Relaxed structures from a DFT study of C on Si's site near the interface of SiO2 on 4H-SiC(1-100)

They can include metastable forms and reference structures, such as a clean host or a free molecule. Learned potentials proposed many of the starting structures, and made any amorphous part.

A periodic cell (C80H4O69Si112), relaxed in r2SCAN:
265
Lattice="12.3112 0 0 0 10.0772 0 -0.1149 0.7693 25.09" pbc="T T T"
Si 4.481 5.377 0.139
C 4.598 7.268 0.142
Si 7.603 5.137 0.174
C 7.763 7.065 0.2
C 1.497 7.198 0.227
H 3.042 10.05 0.185
Si 10.746 5.129 0.347
Si 1.458 5.313 0.309
C 10.757 7.015 0.363
Si 5.73 2.712 0.683
O 7.257 2.27 0.987
C 5.979 4.616 0.96
Si 6.174 7.813 1.041
Si 2.988 2.814 1.128
C 9.151 4.523 1.143
Si 3.053 7.791 1.129
Si 0.031 2.647 1.161
C 12.3 4.534 1.175
C 3.013 4.71 1.17
Si 9.233 7.732 1.19
Si 12.289 7.757 1.177
C 3.051 9.647 1.207
C 9.228 9.612 1.169
C 12.253 9.63 1.188
C 6.194 9.721 1.192
Si 9.37 2.688 1.281
Si 1.509 0.199 2.045
Si 4.599 0.221 2.034
C 1.547 2.092 2.042
C 4.523 2.117 1.969
Si 7.747 0.102 2.145
Si 10.758 0.172 2.101
C 10.874 2.065 2.119
C 7.95 1.956 2.211
Si 6.088 5.197 2.827
C 6.156 7.112 2.835
Si 9.187 5.2 2.918
Si 3.04 5.263 2.94
C 3.059 7.149 2.914
C 12.295 7.098 2.941
Si 12.286 5.197 2.95
C 9.221 7.094 2.95
Si 1.529 2.708 3.827
Si 4.592 2.719 3.769
C 1.516 4.597 3.843
C 4.583 4.603 3.791
C 7.633 4.592 3.784
C 10.735 4.581 3.825
Si 1.52 7.749 3.825
Si 7.674 7.699 3.823
Si 10.758 7.723 3.84
Si 4.614 7.753 3.775
C 1.51 9.638 3.825
C 4.605 9.646 3.809
Si 7.674 2.715 3.865
Si 10.779 2.693 3.861
C 7.691 9.57 3.889
C 10.752 9.612 3.862
Si -0.017 0.181 4.734
Si 3.06 0.186 4.703
Si 6.14 0.177 4.71
C -0.002 2.077 4.738
C 3.068 2.082 4.692
C 6.121 2.075 4.684
C 9.225 2.065 4.735
Si 9.221 0.163 4.752
Si 1.512 5.224 5.619
Si 4.595 5.224 5.575
Si 7.657 5.213 5.584
Si 10.743 5.217 5.603
C 1.519 7.119 5.609
C 4.607 7.122 5.567
C 7.675 7.096 5.6
C 10.755 7.107 5.614
Si -0.019 2.702 6.503
Si 3.057 2.702 6.47
Si 6.128 2.695 6.46
Si 9.223 2.694 6.505
C 3.061 4.593 6.493
C 6.121 4.582 6.464
C 9.207 4.583 6.482
C 12.276 4.591 6.505
Si -0.023 7.737 6.508
Si 3.067 7.739 6.482
Si 6.141 7.737 6.475
Si 9.215 7.731 6.497
C -0.021 9.624 6.507
C 3.055 9.628 6.483
C 6.14 9.626 6.485
C 9.226 9.619 6.52
C 4.596 2.071 7.333
C 1.514 2.075 7.368
C 7.67 2.072 7.357
C 10.763 2.08 7.411
Si 1.517 10.257 7.383
Si 4.597 10.253 7.36
Si 7.68 10.254 7.379
Si 10.762 10.258 7.409
Si 6.127 5.217 8.235
C 6.149 7.11 8.247
Si 3.061 5.218 8.283
Si 9.213 5.22 8.266
Si 12.269 5.221 8.289
C -0.03 7.113 8.295
C 3.069 7.113 8.271
C 9.218 7.112 8.275
Si 1.499 2.693 9.137
Si 4.6 2.698 9.087
Si 7.669 2.7 9.128
C 7.66 4.588 9.102
Si 4.628 7.726 9.147
C 4.603 9.61 9.128
Si 10.76 2.707 9.197
C 1.498 4.583 9.155
C 4.614 4.588 9.171
C 10.733 4.599 9.216
Si 1.521 7.738 9.159
Si 7.681 7.741 9.157
Si 10.738 7.742 9.192
C 1.51 9.624 9.164
C 7.687 9.626 9.153
C 10.765 9.63 9.187
C 3.062 2.042 9.925
C 6.116 2.064 9.967
C 9.202 2.073 10.03
Si 3.068 10.221 10.018
Si 6.135 10.257 10.003
C -0.005 2.092 10.118
Si -0.015 10.265 10.094
Si 9.223 10.267 10.056
Si 1.492 5.23 10.924
Si 7.653 5.228 10.85
C 1.526 7.121 10.939
C 4.67 7.107 10.935
C 7.686 7.127 10.943
Si 4.654 5.214 10.987
Si 10.725 5.252 11.025
C 10.719 7.145 11.002
Si 3.044 2.694 11.622
Si 6.074 2.67 11.721
Si 9.215 2.68 11.803
C 3.041 4.582 11.753
C 9.127 4.556 11.781
Si 3.117 7.692 11.784
Si -0.023 7.759 11.818
Si 6.179 7.795 11.838
C 3.081 9.563 11.803
C 6.144 9.669 11.771
C 9.227 9.687 11.846
Si -0.007 2.749 11.936
C 6.212 4.543 11.864
C -0.038 4.645 11.933
Si 9.181 7.81 11.884
C -0.012 9.621 11.891
C 4.523 2.083 12.601
C 7.61 2.11 12.64
C 1.619 2.044 12.658
C 10.741 2.082 12.724
Si 1.574 10.216 12.697
Si 4.598 10.27 12.663
Si 7.654 10.322 12.682
Si 10.767 10.286 12.798
O 8.703 4.939 13.153
O 3.287 6.921 13.24
O -0.062 7.101 13.321
Si 7.159 4.443 13.53
Si 2.995 5.329 13.46
O 6.386 7.487 13.467
O 8.978 7.555 13.517
Si 0.087 5.502 13.618
H 10.671 2.473 13.75
O 7.314 2.83 13.894
O 2.13 2.515 13.96
Si 3.774 2.768 14.135
H 4.632 9.813 14.068
O 1.567 5.239 14.203
O 1.724 9.712 14.229
O 7.614 9.713 14.198
O 4.012 4.397 14.334
Si 7.658 8.083 14.343
O 10.825 9.821 14.37
O 11.377 5.082 14.795
O 6.655 5.119 14.872
O 4.209 2.073 15.501
Si 1.76 8.999 15.675
O 2.793 7.742 15.754
O 7.65 7.805 15.937
Si 11.187 9.409 15.9
O 0.236 8.519 15.974
Si 11.325 4.688 16.363
Si 6.109 5.166 16.39
O 11.004 3.103 16.46
O 5.08 6.419 16.452
O 9.954 8.673 16.608
O 11.511 0.62 16.802
Si 3.994 7.535 16.838
O 2.279 10.105 16.756
Si 4.195 2.844 16.927
O 5.482 3.793 16.97
O 2.949 3.864 17.085
O 0.442 4.938 17.125
O 10.117 5.472 17.077
O 4.625 9.037 17.101
Si 8.503 8.354 17.243
O 7.415 5.276 17.286
Si 11.688 2.04 17.472
O 0.927 2.432 17.712
Si 3.585 10.158 17.728
Si 1.525 3.936 17.827
O 4.166 1.582 17.949
Si 8.801 5.545 18.016
O 7.772 9.648 17.951
O 3.272 7.105 18.229
O 8.674 7.153 18.355
O 11.023 2.151 18.933
O 8.913 4.375 19.151
O 3.179 9.6 19.197
O 1.797 4.351 19.363
Si 8.015 10.22 19.485
Si 3.33 8.022 19.567
O 9.588 9.807 19.612
O 7.886 1.803 19.763
O 4.801 7.792 20.183
Si 8.559 3.259 20.307
O 11.682 8.17 20.344
Si 11.272 2.169 20.535
O 2.07 7.605 20.461
O 7.01 9.336 20.458
Si 10.664 9.388 20.74
Si 1.188 4.355 20.859
O 11.532 0.651 21.047
O 0.192 3.092 21.01
O 9.894 2.795 21.106
O 0.364 5.747 21.051
Si 0.597 7.353 21.065
Si 6.103 8.106 21.083
O 6.913 6.705 21.264
O 7.768 4.197 21.411
O 2.42 4.171 21.931
O 9.663 8.991 21.938
Si 7.795 5.658 22.149
O 9.23 6.44 22.346
O 5.509 8.442 22.542
O 0.623 7.907 22.569
Si 9.374 7.906 23.066
O 2.937 9.005 23.097
Si 2.707 4.552 23.475
Si 1.409 8.81 23.633
Si 4.471 9.018 23.616
O 7.315 5.434 23.696
O 4.04 5.495 23.722
O 0.764 10.316 23.672
O 4.936 10.585 23.777
O 10.484 0.836 23.883
O 7.589 1.143 23.928
O 1.409 5.434 23.899
O 8.005 8.28 23.908
H 10.682 5.47 24.031
O 10.66 8.108 24.036
Si 11.974 1.034 24.558
Si 9.079 1.241 24.622
Si 6.079 1.324 24.615
O 2.859 3.308 24.559
O -0.065 2.646 24.771
O 9.318 2.834 24.87

A periodic cell (C161H8O138Si223, charge +2), relaxed in HSE06:
530
Lattice="12.3112 10.0772 0 -12.3112 10.0772 0 -0.1149 0.7693 25.09" pbc="T T T"
Si -4.679 5.152 0.182
Si 4.443 5.327 0.19
C 7.742 7.008 0.241
C -4.532 7.068 0.215
C -7.69 7.184 0.166
C 1.5 7.193 0.243
C 4.611 7.202 0.174
H 3.055 10.037 0.187
H -9.273 10.055 0.152
Si -4.723 15.152 0.221
Si 4.532 15.335 0.188
Si 1.446 5.314 0.321
Si 1.494 15.38 0.33
C 1.508 17.279 0.254
Si -1.561 5.135 0.351
C -1.552 7.025 0.368
Si -1.556 15.219 0.368
C -1.569 17.107 0.379
O -5.461 12.45 0.959
Si 2.993 2.859 1.11
C -3.155 4.536 1.13
Si -6.133 7.695 1.092
Si -9.238 7.786 1.141
Si 3.058 7.777 1.146
Si 6.169 7.768 1.074
Si 3.053 12.864 1.134
C -6.374 14.575 1.116
C 6.086 14.653 1.061
Si -3.115 2.688 1.235
Si -0.012 2.651 1.164
C -0.018 4.536 1.186
C 2.99 4.717 1.201
Si -3.063 7.724 1.214
Si 9.209 7.734 1.216
Si -0.016 7.761 1.186
C -6.07 9.644 1.176
C -3.059 9.622 1.169
C -0.037 9.638 1.199
C 3.064 9.638 1.21
C 6.183 9.647 1.174
C 9.201 9.635 1.191
C -9.216 9.684 1.184
Si 0.041 12.734 1.173
Si 6.116 12.761 1.151
C -3.162 14.595 1.156
C 0.002 14.618 1.189
C 3.046 14.759 1.2
Si -0.026 17.84 1.193
C -0.055 19.721 1.201
Si -2.998 12.772 1.256
C -6.543 13.136 1.333
C -7.644 12.356 1.905
C 1.557 2.1 2.032
Si -10.79 10.283 2.042
Si -7.655 10.349 1.983
Si 4.612 10.282 2.036
C 1.565 12.168 2.047
C 4.572 12.181 2.014
C -1.554 2.075 2.077
Si -4.546 10.19 2.124
Si -1.53 10.252 2.11
Si 1.529 10.277 2.061
Si 7.68 10.261 2.102
Si 10.735 10.256 2.103
C -4.537 12.073 2.081
C -1.491 12.144 2.094
C 7.649 12.158 2.079
Si -6.193 5.203 2.889
Si -3.124 5.202 2.922
C -6.152 7.112 2.874
C -0.017 7.105 2.945
C 6.149 7.12 2.868
C 3.056 7.154 2.931
Si -3.124 15.292 2.933
C -0.017 17.183 2.948
C 3.068 17.233 2.918
Si -0.032 5.205 2.958
Si 3.022 5.279 2.971
Si 6.081 5.251 2.956
C -3.091 7.101 2.96
Si -0.017 15.284 2.96
Si 3.056 15.337 2.959
C -3.097 17.18 2.966
Si -1.562 2.702 3.84
Si 1.514 2.721 3.82
C -4.659 4.593 3.807
C -1.58 4.589 3.821
C 4.567 4.629 3.834
Si -4.628 7.713 3.836
Si -1.549 7.727 3.849
Si 7.676 7.74 3.828
Si -7.7 7.771 3.781
Si 1.515 7.757 3.838
Si 4.601 7.767 3.803
C -10.792 9.646 3.813
C 1.513 9.642 3.832
C 4.607 9.648 3.814
C -7.686 9.686 3.76
Si -7.728 12.846 3.844
Si -4.657 12.797 3.838
Si -1.541 12.783 3.849
Si 1.532 12.791 3.829
Si 4.583 12.788 3.807
Si 7.663 12.779 3.838
C -4.678 14.674 3.797
C -1.577 14.667 3.821
C 1.522 14.682 3.848
C 4.593 14.682 3.81
Si -1.554 17.811 3.847
Si 1.521 17.831 3.828
C 1.507 4.606 3.852
C -4.617 9.599 3.863
C -1.555 9.618 3.859
C 7.678 9.623 3.855
C 10.748 9.621 3.857
Si -0.02 0.188 4.722
C -0.018 2.085 4.706
Si -9.248 10.272 4.685
Si -6.168 10.271 4.706
Si -3.083 10.251 4.745
Si -0.013 10.266 4.736
Si 3.059 10.269 4.712
Si 6.135 10.269 4.719
Si 9.215 10.259 4.741
C -9.251 12.169 4.672
C -6.195 12.169 4.675
C -3.107 12.152 4.692
C -0.012 12.163 4.719
C 3.057 12.163 4.706
C 6.123 12.161 4.694
C 9.211 12.156 4.719
Si -4.646 5.221 5.596
Si -1.572 5.225 5.604
Si 1.501 5.235 5.63
Si 4.58 5.249 5.619
C -7.706 7.142 5.561
C -4.636 7.112 5.598
C -1.558 7.116 5.614
C 1.515 7.127 5.613
C 4.599 7.136 5.583
C 7.67 7.12 5.595
Si -4.65 15.31 5.6
Si -1.567 15.307 5.603
Si 1.513 15.311 5.623
Si 4.595 15.313 5.586
C -1.559 17.195 5.612
C 1.519 17.206 5.604
Si -0.031 2.71 6.484
C -3.102 4.595 6.483
C -0.042 4.599 6.499
C 3.049 4.602 6.501
Si -9.247 7.75 6.48
Si -6.171 7.749 6.474
Si -3.095 7.742 6.498
Si -0.027 7.746 6.513
Si 3.058 7.752 6.495
Si 6.138 7.754 6.484
C -9.251 9.641 6.459
C -6.171 9.639 6.467
C -3.088 9.633 6.504
C -0.023 9.634 6.502
C 3.052 9.637 6.484
C 6.138 9.638 6.484
C 9.22 9.633 6.503
Si -9.262 12.792 6.472
Si -6.182 12.79 6.466
Si -3.098 12.785 6.487
Si -0.025 12.79 6.492
Si 3.051 12.789 6.478
Si 6.129 12.785 6.464
Si 9.215 12.783 6.495
C -6.192 14.675 6.464
C -3.105 14.673 6.474
C -0.037 14.678 6.497
C 3.059 14.682 6.494
C 6.123 14.674 6.463
Si -3.097 17.824 6.496
Si -0.025 17.823 6.505
C -0.022 19.711 6.49
C 1.506 2.083 7.343
Si -7.715 10.264 7.348
C -7.718 12.16 7.314
C -4.643 12.16 7.34
C 4.594 12.159 7.326
C -1.554 2.089 7.391
Si -10.797 10.266 7.367
Si -4.632 10.266 7.369
Si -1.552 10.269 7.401
Si 1.513 10.268 7.383
Si 4.594 10.266 7.361
Si 7.678 10.268 7.375
Si 10.758 10.268 7.396
C -1.559 12.168 7.385
C 1.503 12.162 7.358
C 7.669 12.161 7.35
C -6.165 7.122 8.236
C 6.146 7.12 8.243
Si -6.187 15.308 8.241
Si 6.124 15.305 8.235
Si -3.1 5.23 8.266
Si -0.051 5.229 8.287
Si 3.051 5.228 8.293
C -3.096 7.123 8.266
C -0.036 7.121 8.289
C 3.062 7.121 8.272
Si -3.099 15.308 8.263
Si -0.046 15.308 8.284
Si 3.057 15.306 8.283
C -3.098 17.2 8.264
C -0.034 17.2 8.283
C 3.066 17.201 8.26
Si 1.49 2.7 9.122
C -4.653 4.598 9.091
C 1.488 4.59 9.147
Si -7.687 7.736 9.138
Si 4.624 7.736 9.146
Si -4.633 7.751 9.148
C -10.804 9.633 9.142
C -7.711 9.62 9.107
C -4.627 9.637 9.133
C 4.599 9.619 9.12
C 7.685 9.636 9.14
Si -7.716 12.786 9.076
Si -4.644 12.789 9.117
Si 1.491 12.779 9.129
Si 4.596 12.786 9.081
Si 7.667 12.788 9.121
C -4.653 14.674 9.088
C 1.492 14.669 9.145
Si 1.517 17.824 9.149
Si -1.556 2.715 9.184
C -1.583 4.607 9.209
C 4.609 4.597 9.162
Si 1.514 7.747 9.159
Si -1.578 7.751 9.187
Si 7.678 7.752 9.151
C -1.55 9.641 9.173
C 1.504 9.633 9.156
C 10.762 9.64 9.168
Si -1.557 12.794 9.182
C -1.582 14.685 9.204
C 4.61 14.676 9.162
Si -1.577 17.828 9.183
C -9.255 12.126 9.898
C 3.056 12.126 9.906
C -6.199 12.15 9.943
Si -9.247 10.23 9.999
Si 3.064 10.23 10.01
Si -6.179 10.268 9.983
Si -3.091 10.277 10.042
Si 6.133 10.268 9.99
Si 9.221 10.277 10.042
C -3.114 12.16 10.008
C 6.113 12.15 9.951
C 9.2 12.16 10.012
C -0.01 2.099 10.095
Si -0.02 10.273 10.088
C -0.013 12.177 10.1
Si -0.018 20.349 10.078
Si -4.663 5.237 10.839
Si -4.662 15.314 10.839
Si 1.48 5.237 10.918
C -7.644 7.117 10.918
C -4.63 7.137 10.925
C 1.518 7.127 10.931
C 4.667 7.115 10.925
C 7.682 7.136 10.928
Si 1.482 15.315 10.915
C 1.519 17.206 10.922
Si 4.649 5.223 10.979
Si -1.595 5.258 11.018
C -1.601 7.153 10.988
Si -1.594 15.336 11.016
Si 4.649 15.3 10.976
C -1.6 17.23 10.984
Si -9.274 12.778 11.599
Si 3.037 12.778 11.605
C 3.034 4.589 11.732
C -6.171 9.682 11.744
Si -6.243 12.755 11.7
Si 6.069 12.755 11.705
C 3.034 14.666 11.732
C -3.193 4.567 11.777
Si 3.111 7.698 11.771
Si -6.136 7.809 11.82
Si -0.032 7.762 11.809
Si 6.177 7.808 11.825
C -9.234 9.57 11.777
C 3.077 9.57 11.788
C -3.089 9.699 11.828
C 6.141 9.681 11.752
C 9.224 9.699 11.827
Si -3.101 12.765 11.784
Si 9.211 12.765 11.786
C -6.103 14.627 11.842
C -3.192 14.643 11.774
C 6.207 14.628 11.844
Si -0.03 17.841 11.801
Si 3.112 17.775 11.764
Si -0.011 2.752 11.915
C -0.047 4.648 11.921
Si -3.139 7.823 11.866
C -0.018 9.627 11.882
Si -0.013 12.832 11.919
C -0.047 14.728 11.922
Si -3.136 17.9 11.866
C -0.016 19.704 11.871
C 1.616 2.052 12.638
Si -7.718 10.282 12.635
Si 4.595 10.283 12.644
C 1.615 12.129 12.644
C -7.796 12.171 12.574
C -4.707 12.201 12.62
C 4.515 12.172 12.581
C 7.605 12.201 12.624
C -1.573 2.088 12.701
Si -10.739 10.223 12.676
Si 1.572 10.223 12.688
Si -4.663 10.335 12.658
Si 7.651 10.335 12.661
C -1.576 12.167 12.703
Si -1.549 10.295 12.789
Si 10.764 10.293 12.783
O -3.619 4.946 13.128
O -3.618 15.02 13.126
O 3.282 6.922 13.219
O 3.283 17.001 13.212
O -0.084 7.096 13.305
O -0.078 17.18 13.298
Si 2.985 5.334 13.44
O -5.929 7.507 13.444
O 6.387 7.506 13.449
Si 2.985 15.413 13.438
O -3.345 7.57 13.493
Si -5.158 14.524 13.507
Si 7.152 14.525 13.508
O -3.341 17.645 13.493
Si 0.075 5.503 13.614
Si 0.076 15.588 13.613
H -1.638 2.478 13.726
H -1.646 12.559 13.727
O 2.121 2.528 13.916
O 2.12 12.609 13.922
O -4.998 12.912 13.857
O 7.315 12.914 13.861
H -7.677 9.828 14.039
H 4.637 9.83 14.048
Si -8.551 12.856 14.11
Si 3.759 12.858 14.115
O 1.56 5.248 14.179
O -10.577 9.716 14.204
O -4.707 9.729 14.17
O 1.735 9.715 14.216
O 7.612 9.728 14.173
O 1.56 15.33 14.178
O 3.997 4.402 14.309
Si -4.66 8.103 14.32
Si 7.657 8.102 14.323
O 3.995 14.482 14.312
O -1.494 9.838 14.362
O 10.821 9.829 14.353
O -5.689 5.119 14.84
O -0.924 5.078 14.806
O -5.684 15.195 14.84
O -0.923 15.178 14.811
O -8.126 12.161 15.476
O 4.186 12.161 15.48
Si 1.763 19.078 15.649
O 2.787 7.737 15.748
Si 1.761 9 15.664
O 2.794 17.82 15.727
O -4.664 7.826 15.911
O 7.656 7.826 15.915
Si -1.131 9.418 15.889
O 0.238 18.607 15.944
Si -1.125 19.491 15.882
O 0.233 8.534 15.952
Si -0.973 4.678 16.373
O -1.281 13.171 16.443
Si -0.969 14.757 16.373
Si -6.207 15.234 16.365
Si 6.102 15.232 16.366
O -1.297 3.096 16.472
O -7.241 6.403 16.461
O 5.072 6.403 16.455
O -2.363 8.68 16.599
O -2.354 18.756 16.6
O -10.023 10.095 16.735
Si -8.332 7.521 16.821
Si 3.985 7.52 16.831
O 2.287 10.092 16.751
O -0.808 10.693 16.806
O 11.515 10.697 16.785
Si -8.111 12.911 16.911
Si 4.199 12.908 16.916
O -6.823 13.857 16.945
O 5.484 13.858 16.949
O 2.961 3.849 17.113
O 0.456 4.924 17.132
O -2.177 5.449 17.104
O -7.689 9.014 17.092
O 4.626 9.014 17.092
O 2.956 13.919 17.114
O 0.455 14.998 17.141
O -2.178 15.507 17.119
O -4.882 5.259 17.228
Si -3.813 8.348 17.225
Si 8.506 8.351 17.228
O -4.882 15.339 17.232
Si -0.613 2.027 17.472
Si -0.619 12.112 17.469
O 0.934 2.421 17.714
Si -8.719 10.145 17.704
Si 3.597 10.141 17.715
O 0.927 12.495 17.73
Si 1.531 3.92 17.836
Si 1.531 13.994 17.845
O -8.121 11.638 17.917
O 4.192 11.635 17.922
Si -3.521 5.526 17.998
O -4.549 9.628 17.959
O 7.777 9.633 17.961
Si -3.524 15.605 18.007
O 3.259 7.1 18.224
O 3.229 17.183 18.203
O -3.653 7.135 18.325
O -3.646 17.214 18.326
O -1.267 2.108 18.94
O -1.295 12.231 18.927
O -3.455 4.362 19.147
O -9.128 9.599 19.178
O 3.199 9.593 19.19
O -3.476 14.451 19.169
O 1.786 4.33 19.378
O 1.797 14.405 19.385
Si -9.006 8.02 19.535
Si -4.322 10.199 19.488
Si 7.993 10.196 19.498
Si 3.319 8.016 19.557
O -2.755 9.785 19.638
O 9.559 9.784 19.658
O -4.456 11.854 19.787
O 7.865 11.856 19.787
O -7.531 7.759 20.142
O 4.777 7.753 20.196
Si -3.789 13.321 20.314
Si 8.539 13.321 20.305
O -0.659 8.164 20.395
O -0.643 18.24 20.386
Si -1.047 2.151 20.54
O 2.046 7.631 20.452
O -5.333 9.308 20.466
O 6.985 9.294 20.459
Si -1.055 12.254 20.525
O 2.06 17.712 20.463
Si -1.67 9.393 20.759
Si -1.677 19.445 20.778
Si 1.179 4.339 20.868
Si 1.191 14.417 20.876
O 0.18 3.08 21.03
Si -6.225 8.044 21.027
O -0.806 10.736 21.047
O 0.169 13.175 21.026
O -2.423 2.797 21.085
O 0.379 5.743 21.073
Si 0.591 7.352 21.076
Si 6.09 8.056 21.075
O 11.489 10.716 21.09
O -2.438 12.872 21.092
O 0.391 15.823 21.072
Si 0.599 17.428 21.075
O -5.394 6.663 21.218
O 6.902 6.657 21.28
O 7.779 14.258 21.441
O -4.574 14.225 21.46
O 2.416 4.156 21.948
O 9.635 8.927 21.968
O -2.671 9.024 21.976
O 2.416 14.222 21.959
Si -4.534 5.645 22.154
Si -4.562 15.686 22.192
O -3.119 6.463 22.384
O -3.121 16.447 22.417
O -6.833 8.294 22.514
O 0.626 7.898 22.59
O 5.511 8.356 22.55
O 0.629 17.97 22.591
Si -2.973 7.926 23.08
O 2.953 8.95 23.124
O -9.378 8.987 23.134
Si -2.971 17.926 23.097
Si 2.718 4.533 23.482
Si 2.737 14.589 23.497
Si -7.856 8.84 23.597
Si 1.425 8.792 23.644
Si 4.486 8.938 23.62
O -5.024 5.481 23.71
O -11.535 10.312 23.698
O 0.818 10.315 23.693
O -7.262 10.426 23.715
Si 1.395 18.874 23.655
O 4.062 5.452 23.774
O 4.966 10.499 23.766
O -4.59 11.097 23.835
O -5.07 15.472 23.751
O 4.087 15.506 23.765
O 1.433 5.42 23.926
O -4.348 8.32 23.943
O 10.502 10.941 23.913
O -1.748 10.96 23.895
O 7.655 10.955 23.879
O 1.462 15.509 23.927
H -1.615 5.492 24.029
O 7.971 8.165 23.959
O -1.702 8.133 24.065
H -1.627 15.555 24.054
O -1.69 18.176 24.065
Si -5.965 10.76 24.534
Si -0.323 1.041 24.574
O 2.889 3.292 24.57
Si -0.26 11.127 24.578
Si 6.184 11.189 24.57
Si -3.131 11.31 24.632
Si 9.076 11.271 24.617
O 2.87 13.352 24.581
O -0.077 2.657 24.779
O -0.046 12.741 24.785
O 5.98 12.797 24.765
O -3.151 12.915 24.843
O 9.085 12.891 24.829
